the gas-phase ion-pair formation e⁻ + Ru(C2H4)(CO)3 → Ru(CO)3⁻ + C2H4⁺ + e⁻; PBE0-D3(BJ)//ωB97X-D3(BJ) (remark: not checked against measurements); thermochemical threshold at 0 K: 9.96 eV
bare Ru(0001), tetrakis(dimethylamido)hafnium adsorbed on a full inhibitor layer of 1,2,4-triazole (bound by triazole → C2H3N3*; 3.8 per nm²), 1.57 nm² cell; transition-state theory on optB88-vdW//r2SCAN+rVV10 (remark: not checked against measurements; with estimated vibrations); activation energy for molecular desorption from the Arrhenius equation at 250 °C: 0.93 eV; log10[k_des,mol (s⁻¹)] at 150 °C: 8.0; log10[k_des,mol (s⁻¹)] at 250 °C: 10.1; log10[k_des,mol (s⁻¹)] at 350 °C: 11.6
Si(100)-(2×1), with one H on each dimer atom, band of the antisymmetric C-H stretch of CH2 bonded to two C (mixed with the antisymmetric C-H stretch of CH2 bonded to C and Si; one mode per cell) at the reacting site after the step Si-H* + Si(nPr)(OMe)3 → Si-Si(nPr)(OMe)2* + MeOH, 1.2 nm² cell; DFT (PBEsol) (remark: not checked against measurements; the product may have lower forms); IR band intensity per simulation cell (electric field along the surface normal): 1.2 km/mol
gaseous AlMe2(NSi2H6), NSi2H6: disilylamido; PBE0-D3(BJ); dipole moment μ: 1.32 D; HOMO energy level: -7.60 eV; calculated HOMO-LUMO energy gap: 7.01 eV; zero-point energy (ZPE): 336.1 kJ/mol; standard-state entropy at 298 K: 450 J/(mol K); harmonic frequency of the strongest IR band: 941 cm^-1
Al(CH2CHCH2)Cl adsorbed on NiAl(110) exposing both Al and Ni atoms; rev-vdW-DF2; shortest adsorbate-to-substrate Al–Ni bond distance: 2.36 angstrom; shortest aluminum-aluminum bond from adsorbate to surface: 2.84 angstrom; shortest adsorbate-to-substrate C–Al bond distance: 2.46 angstrom; internal Al-C bond length of the adsorbate: 2.04 angstrom; longest intra-adsorbate C-C bond length: 1.45 angstrom; internal Al-Cl bond length of the adsorbate: 2.22 angstrom
gas-phase reaction BaI2 → BaI + I; a collision-limit estimate on CCSD(T)//PBE0-D3(BJ) (remark: not checked against measurements); log10 of the upper limit to the high-pressure-limit rate constant (s⁻¹) at 200 °C: -23.8; log10 of the upper limit to the high-pressure-limit rate constant (s⁻¹) at 300 °C: -16.9; log10 of the upper limit to the high-pressure-limit rate constant (s⁻¹) at 400 °C: -12.1
IrO2 adsorbed on the Ir (111) facet; r2SCAN+rVV10//rev-vdW-DF2 (remark: the same calculation in rev-vdW-DF2 missed its lab check); E_ads (negative if bound): -4.63 eV; formation energy, ΔE_form, using solid Ir, H2O gas and H2 gas as references: 2.23 eV
methylated amorphous SiO2 with 2.8 Si-CH3/nm² and 1.4 OH/nm² (model of SiOCH), reaction O-H* + Ru(EtCp)(dmpd) → O-Ru(EtCp)* + Hdmpd (Ru(EtCp)(dmpd) = (2,4-dimethylpentadienyl)(ethylcyclopentadienyl)ruthenium), 1.45 nm² cell, gas at 10 Pa; transition-state theory on ωB97M-V//r2SCAN+rVV10 (remark: r2SCAN+rVV10 missed its lab check on sticking probabilities; one patch of a glass that a learned potential made; the product can fall back, so it assumes a further step that takes 1 s; the saddle may be that of another motion; the slab may have a lower form); log₁₀ of the net reaction rate per surface site (s⁻¹) at 150 °C, side reactions ignored: -8.0; log₁₀ of the net reaction rate per surface site (s⁻¹) at 250 °C, side reactions ignored: -6.1; log₁₀ of the net reaction rate per surface site (s⁻¹) at 350 °C, side reactions ignored: -5.2; log₁₀ of the net reaction rate per surface site (s⁻¹) at 450 °C, side reactions ignored: -4.6
monoclinic ZrHfO4 (space group Pc), O monovacancy, on the O site with 2 Hf + 2 Zr neighbours at a mean 2.19 Å, net spin 0 μB at charge 0 and 1 μB at charge -1, in a metastable form at charge 0; HSE06 + one-dimensional multiphonon theory (remark: from an extrapolated curve; near or past the s-wave limit, so it only shows fast capture; such values missed their lab check badly, and real capture can be far faster); electron capture cross-section σ_n at 300 K via direct multiphonon emission, defect charge q = 0 before capture: 2e-14 cm²; electron capture cross-section σ_n at 150 K via direct multiphonon emission, defect charge q = 0 before capture: 3.1e-14 cm²; electron capture cross-section σ_n at 450 K via direct multiphonon emission, defect charge q = 0 before capture: 1.6e-14 cm²; direct multiphonon rate coefficient for electron capture at T = 300 K into the defect with initial charge q = 0: 1.8e-07 cm³/s; E_σ for electron capture near 300 K, initial charge state q = 0: -0.02 eV
gas-phase dissociative electron attachment e⁻ + MgHEt → MgH⁻ + C2H5; ωB97M-V//ωB97X-D3(BJ) (remark: not checked against measurements); thermochemical threshold at 0 K: 1.63 eV
a-In–Ga–Zn–O with cation ratio In:Ga:Zn = 2:1:3, H atom (neighbours Zn at 1.71 Å (which has 3 O), Zn at 1.78 Å (4 O), Zn at 2.05 Å (4 O); nearest O at 2.52 and 2.60 Å) at interstitial H (charge 0; as H on metal; nearest metals Zn at 1.7 Å, Zn at 1.8 Å, Zn at 2.1 Å, Zn at 3.5 Å and Ga at 3.5 Å); LAK on r2SCAN geometries (remark: a learned potential made the glass; the structure isn't a minimum in HSE06; this form is never the stable one in HSE06); s-orbital spin population in the atom's PAW sphere: 0.103 electrons
an isolated pair of neutral Sr and Bi atoms, lowest electronic state found, the interaction energy over the bare nuclei's repulsion; scalar-relativistic r2SCAN (remark: not checked against measurements); interatomic screening function at 0.35 Å separation: 0.0823; interatomic screening function at 0.4 Å separation: 0.0649; interatomic screening function at 0.45 Å separation: 0.0513; interatomic screening function at 0.5 Å separation: 0.0408; interatomic screening function at 0.6 Å separation: 0.0270; interatomic screening function at 0.7 Å separation: 0.0187
amorphous InGaZnO4, Zn atom (bonded to 4 O; 3.21 Å from the defect) at an O vacancy holding one H (charge -1; as H on metal; the missing O was bonded to 1 Ga and 2 Zn; nearest metals Ga at 1.7 Å, Zn at 1.9 Å, Zn at 2.1 Å, Ga at 3.2 Å and Ga at 3.6 Å); r2SCAN meta-GGA (remark: not checked against measurements; a learned potential made the glass; it may ionize in a larger cell; metals trap two of the electrons, and in HSE06 such forms are almost never as stable as charge +1; without the cell's charged background, about 0.2 eV higher per unit of positive charge; with the core hole its sign may differ); initial-state Zn 1s core-level binding energy shift relative to the Zn average in the defect-free film: -0.19 eV; initial-state zinc 1s core-electron binding energy minus that of the same atom without the defect: -0.07 eV
otherwise clean Si(001)-2×1 with one As atom in the nearest like top site not bonded to the site, reaction H* + H* → H2(g) (recombinative desorption) at the two atoms of one dimer (Si-H and Si-H), 2.36 nm² cell; rev-vdW-DF2//r2SCAN+rVV10 (remark: r2SCAN+rVV10 missed its lab check on barriers); activation barrier: 2.41 eV; energy barrier of the reverse surface reaction, from adsorbed products: 0.61 eV
gaseous Mo(C6H6), name: (benzene)molybdenum; ωB97M-V//ωB97X-D3(BJ) (remark: not checked against measurements); vertical ionization energy: 5.89 eV; AIE: 5.89 eV; electron affinity at the fixed neutral geometry: 0.29 eV; adiabatic electron affinity EA_ad: 0.35 eV; VDE (anion): 0.31 eV
otherwise clean GaAs(001)-c(4×4)α, reaction PH3(g) + CH3* → PH2* + CH4(g) (exchange with a surface group; the molecule's H atom bonds to the surface group's C atom, and the rest of the molecule stays on the surface) at a surface Ga atom, a neighbouring As bears H, the dimer is the middle one of its block, 1.28 nm² cell; r2SCAN+rVV10; d(H–C) at the TS (bond formed): 1.35 angstrom; R(P-H) in the transition-state geometry, bond broken: 1.86 angstrom; R(Ga-C) in the transition-state geometry, bond broken: 2.21 angstrom; lower limit of the transition-state imaginary frequency: 1141 cm^-1
CH3NH2 adsorbed on Si-terminated tetragonal MoSi2(112); r2SCAN+rVV10//rev-vdW-DF2 (remark: the same calculation in rev-vdW-DF2 missed its lab check on binding energies); harmonic free energy of adsorption at 10 Pa and 200 °C: -0.14 eV; harmonic free energy of adsorption at 10 Pa and 300 °C: 0.10 eV; harmonic free energy of adsorption at 10 Pa and 400 °C: 0.34 eV
bare C54-phase TiSi2(001), Si atom (bonded to H, and to 2 Si and 2 Ti of the surface) of intact adsorbed Si2H6, coverage 0.64 per nm²; PBEsol ΔSCF on r2SCAN+rVV10 geometries (remark: not checked against measurements; the thin slab distorts; the surface is metastable, as it has a lower form; partly dissociated, with a bond stretched by over 18%; at best metastable, as a reacted form is lower); binding-energy shift ΔE_B of the Si 2p3/2 level from that of Si bound to 3 H and one Si in gaseous Si2H6 after addition of the adsorbate-free surface's work function φ: -2.88 eV
SnF3(CO)⁺ formation from gas-phase SnF4(CO) (e⁻ + SnF4(CO) → SnF3(CO)⁺ + F + 2e⁻); PBE0-D3(BJ)//ωB97X-D3(BJ) (remark: not checked against measurements); thermochemical threshold at 0 K: 13.32 eV
a-In–Ga–Zn–O with cation ratio In:Ga:Zn = 3:1:1, O atom (bonded to 3 In and 1 Ga; 2.95 Å from the defect) at interstitial H (charge -1; as H on metal; nearest metals In at 1.8 Å, In at 2.2 Å, Ga at 2.6 Å, In at 2.8 Å and In at 3.4 Å); r2SCAN meta-GGA (remark: such values missed their lab check; a learned potential made the glass; usually not the lowest form at this charge; includes a lasting rearrangement of the glass); ¹⁷O quadrupole coupling C_Q (eQV_zz/h): 3.31 MHz; asymmetry parameter of the nuclear quadrupole interaction: 0.40
aqueous conversion of [Al(C4H3O6)(H2O)3] (octahedral, singlet, ligand bound by 1 alcohol O and 2 carboxyl O, protonated at alcohol O) to [Al(C4H4O6)(OH)(H2O)3] (octahedral, singlet, ligand bound by 1 alcohol O and 1 carboxyl O, protonated at alcohol O and carboxyl O), balanced by liquid water; ligand, in any protonation state: L-tartrate; ωB97M-V/SMD//B3LYP-D4 with 12 explicit outer waters and a learned potential's vibrations (remark: not checked against measurements; unsure by about 10 kJ/mol); standard Gibbs energy difference (products − reactants) at 25 °C: 21.0 kJ/mol
In-Ga-O in the amorphous phase (In:Ga at. ratio 1:1), In atom (bonded to 5 O; to 6 O without the defect; 2.76 Å from the defect) at an O vacancy holding one H (charge +1; as H on metal; the missing O was bonded to 2 In and 1 Ga; nearest metals Ga at 1.7 Å, In at 2.1 Å, In at 2.8 Å, Ga at 3.1 Å and Ga at 3.2 Å); LAK on r2SCAN geometries (remark: such values missed their lab check, which had only other elements; a learned potential made the glass); ¹¹⁵In C_Q: 322 MHz
V_N–Ge_B pair in isolated 1L h-BN; dielectric-dependent range-separated hybrid r2SCAN (remark: a charge is only barely stable); equilibrium charge state at midgap: 0.00 e; highest accessible stable charge state q: 2 e; minimum stable defect charge q_min: -1 e
bare Co(0001), MoCl5 adsorbed on a full inhibitor layer of acetylacetone (enol) (bound by Hacac → C5H7O2* + ½ H2; 2.7 per nm²), 1.47 nm² cell, gas at 10 Pa; transition-state theory on rev-vdW-DF2//r2SCAN+rVV10 (remark: not checked against measurements; each molecule is taken to wait as the bound ion; the adsorbed precursor is ionized, so this holds only at about one per cell; the inhibitors move aside, over an unknown barrier; with estimated vibrations); log10 of the fractional coverage of physisorbed or chemisorbed intact molecules in equilibrium with the gas at 400 °C, not counting reactions: -5.0
bare RuAl(110) surface, surface Ru atom (bonded to 6 Al and 4 Ru, and to F of the adsorbate; level with the adsorbate-free surface's top heavy atom; one of 4 alike) beside reacted NF3 (split into N (on Al and Ru) and 3 × F (on Al and Ru)), coverage 1.00 per nm²; RPBE ΔSCF on r2SCAN+rVV10 geometries (remark: its lab check passed, but had no case like this; its calibration, in a metal, may not carry over; other products may be lower); Fermi-referenced Ru 3d5/2 XPS binding energy calibrated to a single measured peak: 278.51 eV
gaseous HCOOMe, name: methyl formate; ωB97M-V//ωB97X-D3(BJ); energy change of the cation on relaxation from the neutral geometry: -0.33 eV
P21/c HfO2 co-doped with 6.25% Gd and 6.25% Sc on the cation sublattice, charge-compensated by vacancies on 3.12% of O sites, stress-free, one quasi-random Hf28Gd2Sc2O62 cell; HSE06 hybrid DFT; mean static dielectric constant at fixed strain: 16.8; lowest eigenvalue of the clamped static dielectric tensor: 14.6; second-largest principal static permittivity at constant strain: 17.3; highest principal static relative permittivity at constant strain: 18.5
gas-phase reaction InH2(iPr) → InH2 + iPr; ωB97M-V//PBE0-D3(BJ) (remark: not checked against measurements); ΔH_diss(298 K) of the bond: 228.0 kJ/mol; Gibbs energy change on reaction at 298 K and 1 bar: 179 kJ/mol; Gibbs energy change on reaction at 500 K and 1 bar: 146 kJ/mol; Gibbs energy change on reaction at 700 K and 1 bar: 113 kJ/mol
H3O⁺-assisted Ge–O bond scission of GeH3-OH by aqueous HF, 3 further explicit waters, etchant at 1 mol/L, its parts already together, associative path; DLPNO-CCSD(T)/CBS//B3LYP-D4 plus ωB97M-V/SMD solvation (remark: this method missed its lab check); ΔG_RC relative to isolated reactants (T = 25 °C): 13.7 kJ/mol; Gibbs free energy of the intermediate (adduct) relative to the separated reactants at 25 °C: 11.8 kJ/mol; Gibbs energy of the Ge–O cleavage transition state (TS2) at 25 °C measured from the reactants at infinite separation: 9.7 kJ/mol; ΔG_PC relative to isolated reactants (T = 25 °C): -1.1 kJ/mol
P21/c Hf0.5Zr0.5O2 co-doped with 12.5% Al and 6.25% Ge on the cation sublattice, charge-compensated by vacancies on 3.12% of O sites, stress-free, one quasi-random Hf13Zr13Al4Ge2O62 cell; HSE06 on r2SCAN+rVV10 geometries (remark: not checked against measurements; the polar phase is strongly distorted); HOMO offset relative to the polar orthorhombic Pca2_1 phase, with levels aligned at the anions: 0.07 eV; CBO with respect to the polar Pca21 phase, aligned at the anions: -0.13 eV
In-Zn-O in the amorphous phase (In:Zn at. ratio 1:1), O atom (bonded to 4 Zn; 1.81 Å from the defect) at an O vacancy holding two H (charge +2; as one H on metal and a hydroxyl; the missing O was bonded to 3 In and 1 Zn; nearest metals Zn at 1.9 Å, In at 2.2 Å, In at 2.2 Å, In at 2.7 Å and Zn at 3.3 Å); r2SCAN meta-GGA (remark: not checked against measurements; a learned potential made the glass; the structure isn't a minimum in HSE06; without the cell's charged background, about 0.2 eV higher per unit of positive charge; with the core hole its sign may differ); initial-state O 1s core-level binding energy shift relative to the O average in the defect-free film: 0.33 eV; initial-state oxygen 1s core-electron binding energy minus that of the same atom without the defect: 0.57 eV
HfSiO4 (space group I41/amd), F on O's site next to a vacancy of Hf, in its lowest form at each charge; r2SCAN meta-GGA (remark: not checked against measurements); Ω_rel for q = -3 with E_F at the valence-band maximum: 9.4 Å3; relaxation volume (charge state -3, electron reservoir at the CBM): -2.5 Å3; change in formation energy per unit tensile biaxial strain in the (001) plane for charge state -3 with the Fermi level at the valence band maximum: -107 meV/%; strain derivative of the defect formation energy for uniaxial stress along [100] (tensile strain positive), charge state -3, E_F at the VBM, minimum over defect orientations: -58 meV/%; maximum strain derivative of the defect formation energy over orientations, uniaxial tension along [100], charge state -3, Fermi level at the VBM: -44 meV/%